DFT results

1. As₇Ga₃In₄ (space group R3m, no. 160): PBEsol cell length a 4.176 Å, cell parameter along the c axis 71.84 Å, mass density 5.478 g/cm^3, mean nearest-neighbour distance 2.524 Å, shortest As nearest-neighbour distance 2.449 Å, distance from arsenic to the furthest atom in its first coordination sphere 2.635 Å
2. ordered NiSi₀.₇₅Ge₀.₂₅ (space group Pm, no. 6), (001) biaxial strain, ε = -0.75%: PBE cell length a 5.171 Å, lattice parameter b 3.383 Å, cell parameter along the c axis 5.726 Å, mass density 6.492 g/cm^3, mean nearest-neighbour distance 2.298 Å, shortest Si nearest-neighbour distance 2.276 Å
3. Ti2RuFeO6 (space group R3): PW91 calculated bandgap 0.60 eV
4. LuBiO3 (space group I4/mcm): rSCAN DOS within ~0.2 eV of EF 0.128 states/eV per atom
5. As₂In₃Sb (space group P1, no. 1): PET-OMat-S+D3(BJ) (machine-learned potential) lowest q = 0 optical phonon frequency ν_opt (minus sign if imaginary) 28.49 cm⁻¹
6. CdF₆Pb₂ (space group I4/mmm, no. 139): HSE06@PBE calculated min. direct gap 5.672 eV
7. LiZnP (space group F-43m), +2.25% uniaxial strain along [110], other dimensions held: WC CBM effective mass 0.32 mₑ
8. GeSiSn (space group Imm2, no. 44), (100) biaxial strain, ε = -0.8%: r²SCAN distance from tin to the furthest atom in its first coordination sphere 2.748 Å, strain component in the direction normal to (100) 0.430 %